Simulation summary

CrAg2 intermetallic in I4/mmm, No. 139 by HSE06 hybrid DFT -> E_f 0.2 eV atom⁻¹
TaPt3 in Fm-3m, on the lattice of TaCu3 by r2SCAN meta-GGA -> density of electronic states g(E) within roughly 0.2 eV on either side of the Fermi level 0.611 states/eV per atom, ⟨vF⟩ 5.246 10⁵ m/s
Cu2CdSiTe4 in Ama2, No. 40 by HSE06 hybrid DFT -> calculated energy band gap 1.2 eV
Nb3Co8Zn intermetallic in P3m1, No. 156 by HISS (remark: doubtful: it relaxed to a cell whose proportions differ from the given one's by over 8%) -> calculated energy band gap 0.0 eV
Ti3Pt3Ge2Si in Imm2, No. 44 by HSE06 hybrid DFT -> calculated Eg (direct) 1.808 eV
ordered Hg0.75Zn0.25S0.5Se0.5 in Cmm2, No. 35 by PET-OMat-S+D3(BJ) (machine-learned potential) -> E_f -0.3 eV atom⁻¹
Sc2SSeTe in Pm, No. 6 by N12-SX -> calculated energy band gap 0.9 eV
tantalum vanadium silicide (TaV2Si6) in C222, No. 21, -1.5% biaxial strain in the (001) plane by PET-MAD-S 1.6 (machine-learned potential) -> cell volume per atom 13 Å³/atom
Hf6CrSn2 intermetallic in P-62m, No. 189, +1.2% biaxial strain in the (10-10) plane by r2SCAN meta-GGA -> lattice constant c 3.529 angstrom, crystal density 11.96 g cm⁻³, mean distance to the closest neighbouring atom 2.798 angstrom, shortest Cr–X distance (X in the first shell) 2.568 angstrom, distance from chromium to the furthest atom in its first coordination sphere 2.623 angstrom, (10-10) out-of-plane strain -1.691 %
sodium lithium zinc telluride (NaLiZnTe2) in P3m1, No. 156 by TPSSh -> calculated Eg (direct) 1.660 eV
copper metasilicate in Pmma, No. 51, -2.4% biaxial strain in the (001) plane, other dimensions held by AM05+SOC (remark: not the ground state) -> largest local spin magnetic moment μ_spin 0.625 μB, max. abs. orbital moment on a single atom 0.064 μB
rhodium zinc antimonide (Rh3Zn2Sb) in P-3m1, No. 164 by PET-MAD-S 1.6 (machine-learned potential) (remark: without LO-TO splitting) -> top zone-centre optical mode 199 cm^-1
AsNO in I212121, No. 24 by r2SCAN-L -> cell volume per atom 15 Å³/atom
titanium vanadium tantalum germanide (TiV2Ta3Ge3) in Amm2, No. 38 by MS1 -> net magnetic moment μ 0.3 μ_B/atom
Lu2ScNbO7 in Cmcm by EV93 (remark: doubtful) -> electron band mass 1.88 mₑ
Tl2PdF3I in Amm2, No. 38, on the lattice of Cs2PdF3I by HSEsol -> calculated energy band gap 2.1 eV